DFT results

With r2SCAN-D4//ωB97X-D3(BJ), we obtain for the electron-induced loss of a singly charged chlorine cation from gas-phase GaCl3(NH3) leaving neutral GaCl2(NH3) and 2 free electrons (remark: not checked against measurements) a 0 K thermochemical threshold energy of 17.44 eV.
Calculations on the third transition state in the aqueous cleavage of the Si-C bond of Si(NH2)3-CH2SiH3 (a cluster model of SiCN) by acid hydrolysis with H3O⁺ (3 further explicit waters, etchant at 1 mol/L, associative path; at this point: Si-C breaks and H transfer) with ωB97M-V/SMD//B3LYP-D4 yield a Wiberg bond index (WBI) for the Si-C bond to the departing group of 0.14, a central Si atomic charge (IAO) of 1.80 e and a leaving C atom charge (IAO) of -1.17 e.
With RPBE on rescaled r2SCAN geometries, we obtain for vacancy-trapped chlorine in Ir (Fm-3m, #225) (Cl coordination: 9 Ir, incl. E_f(vacancy), Cl source: Cl2 gas) (remark: not checked against measurements) an E_sol (no ZPE) of 4.49 eV and a solution energy E_sol with r²SCAN ZPE of 4.51 eV.
With LAK on r2SCAN geometries, we obtain for an O vacancy holding one H (charge 0; as H on metal; the missing O was bonded to 1 Ga and 2 Zn; nearest metals Zn at 1.8 Å, Zn at 2.1 Å, Zn at 2.7 Å, Zn at 2.8 Å and Ga at 2.8 Å) in amorphous Ga-Zn-O with Ga:Zn = 1:5 (remark: not checked against measurements; a learned potential made the glass; the structure isn't a minimum in HSE06; this form is never the stable one in HSE06) a root-mean-square width of the entire electron spin resonance spectrum arising from indium, gallium and hydrogen hyperfine interactions of 42.3 mT, an rms EPR linewidth ΔB_rms (whole pattern, In, Ga and H hyperfine structure, top-contributing nucleus left out) of 1.4 mT and a spin participation ratio (as a fraction of a cell of about 150 atoms) of 0.052.
Calculations on gaseous (SiH2O)3 (name: cyclotrisiloxane) with binary-encounter-Bethe (BEB) theory on Hartree-Fock orbitals with an ωB97M-V threshold (remark: not checked against measurements) yield a total cross section for ionization by electron impact at 100 eV of 12.9 Å², a total cross section for ionization by electron impact at 200 eV of 10.5 Å², a total cross section for ionization by electron impact at 500 eV of 6.30 Å² and a total cross section for ionization by electron impact at 1000 eV of 3.85 Å².
Calculations on wurtzite ZnO with Mg on 16.7% of the cation sites ((0001) film at -1% biaxial strain, one quasi-random Zn40Mg8O48 cell, uniform polarization reversal through the layered hexagonal structure) with DFT-LDA (remark: not checked against measurements) yield a barrier height for polarization switching of 297.3 meV per formula unit and a relative energy of the reversed state (initial state = 0, dopants not redistributed) of -0.1 meV per formula unit.
Calculations on Cu/W(110) surface alloy with 0.25 ML Cu in the top layer with RPBE (remark: the added element's arrangement is assumed) yield a work function φ of 4.52 eV.
Calculations on a C atom (in C3H7Cl2Si; bonded to 2 H, C and Si) of the adsorbed product of the step O-H* + Si(nPr)Cl3 → O-Si(nPr)Cl2* + HCl on SiO2(101) (α-cristobalite, single SiOH: 4.9 nm⁻²) (at a coverage of 0.61/nm²) with PBEsol ΔSCF on r2SCAN+rVV10 geometries (remark: not checked against measurements; the product may have lower forms) yield a core-level C 1s binding-energy shift (relative to C bonded to 2 H, C and Si in gaseous Si(nPr)Cl3) of -0.45 eV.
Calculations on bis(ethylbenzene)molybdenum adsorbed on a full inhibitor layer of acetic acid (bound by AcOH + NH2* → C2H3O2* + NH3; 4.3 per nm²) on amorphous Si3N4 surface with 4.3 NH2 nm⁻² and 4.3 NH nm⁻² (supercell area of 1.16 nm²) with transition-state theory on HSE06-D3(BJ)//r2SCAN+rVV10 (remark: not checked against measurements; crowded by its periodic images; one patch of a glass that a learned potential made; the slab has a lower form; with estimated vibrations) yield an activation energy of non-dissociative desorption at 250 °C (Arrhenius) of 0.89 eV, a log10 of the first-order rate constant for molecular desorption in s⁻¹ at 150 °C of 7.8, a log10 of the first-order rate constant for molecular desorption in s⁻¹ at 250 °C of 9.9 and a log10 of the first-order rate constant for molecular desorption in s⁻¹ at 350 °C of 11.2.
Calculations on an O atom (neighbours Zn at 1.87 Å (which has 4 O), In at 2.03 Å (5 O), In at 2.14 Å (6 O); 2.9 Å from the defect) at an O vacancy (charge +2; the missing O was bonded to 2 In and 1 Ga; nearest metals In at 2.2 Å, Ga at 2.5 Å, Zn at 3.2 Å, Zn at 3.3 Å and In at 3.3 Å) in amorphous indium gallium zinc oxide with an atomic ratio of In:Ga:Zn = 5:1:6 (broadening = 1 eV, energy calibrated to expt. ZnO peak) with r2SCAN with half a core hole (remark: not checked against measurements; a learned potential made the glass; includes a lasting rearrangement of the glass) yield a X-ray absorption cross-section σ at O K-edge peak 1 of 3 of 0.98 Mb, an O K-edge absorption cross section at the 2nd of 3 peaks of 0.83 Mb and an O K-edge NEXAFS cross section at the 3rd of 3 maxima of 0.57 Mb.
With r2SCAN + Boltzmann transport with a constant relaxation time, we obtain for YCuPb (P6_3mc, #186) (relaxed using the r2SCAN functional) (remark: this method missed its lab check on Hall coefficients for a constant mean free path; the mean Hall coefficient's sign depends on the scattering that is assumed; so anisotropic that a polycrystal's value can lie far from the mean) a normal Hall coefficient at 295 K (low field along a, negative for n-type conduction) of 41.3 ×10⁻¹⁰ m³/C, a low-field ordinary Hall coeff. (295 K, B ∥ c, n-type negative) of 70.8 ×10⁻¹⁰ m³/C and a low-field ordinary Hall constant at 295 K, averaged over field directions (positive if hole-like) of 51.2 ×10⁻¹⁰ m³/C.
With scalar-relativistic r2SCAN, we obtain for a neutral Zn atom interacting with a neutral Y atom in vacuum (lowest state found, head-on (180° c.m. scattering), c.m. energies) (remark: not checked against measurements) a r_min at 1 eV of 2.185 Å, a r_min at 3 eV of 1.956 Å, a r_min at 10 eV of 1.643 Å, a r_min at 30 eV of 1.352 Å, a r_min at 100 eV of 1.057 Å and a r_min at 300 eV of 0.818 Å.